Computed values

HSE06 run on cubic C [Fd-3m], substitutional Zn, q = +1, S = 3/2, approximately Td symmetry (remark: such values missed their lab check; not corrected for spin contamination; values under 150 MHz may be the supercell's) finished: ZFS parameter D (spin-spin only) = 0.00 MHz, magnitude of the transverse zero-field splitting from dipolar spin-spin coupling alone = 0.00 MHz
r²SCAN on HSE06 geometries run on 4H-SiC [P63mc], Mg atom occupying a Si lattice site adjacent to C on the Si site, S = 1 defect in 4H, Q = 0, occupying Si_h and Si_k, ~C1 symmetry (remark: such values missed their lab check; the ground state is unsure; not corrected for spin contamination) finished: ZFS parameter D (spin-spin only) = 1418 MHz, magnitude of the transverse zero-field splitting from dipolar spin-spin coupling alone = 371 MHz
r²SCAN on HSE06 geometries run on c-BN, N vacancy defect adjacent to a Si atom occupying a B lattice site, 0 charge state, spin-1, near-C_3v symmetry (remark: such values missed their lab check; not corrected for spin contamination) finished: ZFS parameter D (spin-spin only) = 2335 MHz, magnitude of the transverse zero-field splitting from dipolar spin-spin coupling alone = 0.00 MHz